DFT results

* the reaction cyclo[C(CH2CH3)(O)CHCHCHCH]* → cyclo[C(CH2CH3)(O)CHCCHCH]* + H* on Ir(100): RPBE//rev-vdW-DF2 E_TS − E_IS, with the adsorbed reactant as initial state 0.97 eV
* reaction Al(C2H5)2(Cp)* → Al(C2H5)2* + (Cp)* on Al-terminated RuAl(100): optB88-vdW//rev-vdW-DF2 (remark: the same calculation in rev-vdW-DF2 missed its lab check; an adsorbate's ring lies on the surface, and has nearly left its metal) E_TS − E_IS, with the adsorbed reactant as initial state 0.45 eV
* the reaction CH3OH* → CH3O* + H* on Rh(211) precovered with 1.7 acac per nm², 1.78 nm² cell, acac: acetylacetonate: r2SCAN+rVV10//rev-vdW-DF2 (remark: the same calculation in rev-vdW-DF2 missed its lab check on clean surfaces' barriers; the barrier may be too high, as the path starts above the reactants' lowest state; the slab's lower magnetic state isn't used) E_TS − E_IS, with the adsorbed reactant as initial state 0.84 eV, reverse activation barrier from the separately adsorbed products 1.20 eV
* reaction Zr(CH3)2(Cp)* → Zr(CH3)(Cp)* + CH3* on Al-terminated D023-ZrAl3(110): optB88-vdW//rev-vdW-DF2 (remark: the same calculation in rev-vdW-DF2 missed its lab check) E_TS − E_IS, with the adsorbed reactant as initial state 0.26 eV
* reaction Ti(cyclo[CCHCHCHCH])(Cp)* → Ti(Cp)* + cyclo[CCHCHCHCH]* on Si/Ti-terminated C54-TiSi2(131) (axes a < b < c): rev-vdW-DF2 (remark: this method missed its lab check; an adsorbate's ring lies on the surface, and has nearly left its metal; the saddle has no imaginary mode on a rigid slab) E_TS − E_IS, with the adsorbed reactant as initial state 0.58 eV
* reaction Mo(CH2CHCH2)Cp(CO)2* → Mo(cyclo[CCHCHCHCH])(CH2CHCH2)(CO)2* + H* on Mo(110) precovered with 9.1 CO per nm², 1.75 nm² of surface per periodic cell: rev-vdW-DF2 (remark: this method missed its lab check on clean surfaces' barriers; the barrier may be far too high, as the path may not begin at the reactant's lowest pose) E_TS − E_IS, with the adsorbed reactant as initial state 2.26 eV, ΔΔE_TS (covered − clean, each vs. gas phase) 3.50 eV
* HCOOH* dissociation to CHOH* + O* on CH3/Ru(0001) with 5.9 CH3 species/nm², 1.02 nm² of surface per periodic cell: r2SCAN+rVV10//rev-vdW-DF2 (remark: the same calculation in rev-vdW-DF2 missed its lab check on clean surfaces' barriers) E_TS − E_IS, with the adsorbed reactant as initial state 0.89 eV, ΔΔE_TS (covered − clean, each vs. gas phase) 0.55 eV
* reaction HfH(cyclo[CCHCHCHCH])(NH)Cl* → HfH(NH)Cl* + cyclo[CCHCHCHCH]* on Hf/N-terminated HfN(100): optB88-vdW//rev-vdW-DF2 (remark: the same calculation in rev-vdW-DF2 missed its lab check; the saddle has no imaginary mode on a rigid slab; an earlier saddle may be higher) E_TS − E_IS, with the adsorbed reactant as initial state 1.07 eV